{"compound": "rhombohedral Y₂Se₃", "space_group": "R3̄m", "method": "DFT (LDA)", "single-crystal elastic constant C33 [GPa]": 42.30, "single-crystal elastic constant C44 [GPa]": 7.72, "isotropic Poisson ratio (VRH)": 0.282}
{"compound": "tetragonal TlKI₂", "space_group": "P4/mmm", "method": "DFT-PBE", "single-crystal elastic constant C33 [GPa]": 31.03, "single-crystal elastic constant C44 [GPa]": 3.39, "isotropic Poisson ratio (VRH)": 0.316, "polycrystalline longitudinal sound velocity [km s⁻¹]": 2.085, "polycrystalline transverse sound velocity [km s⁻¹]": 1.081, "Debye temperature derived from elastic moduli [K]": 105.2}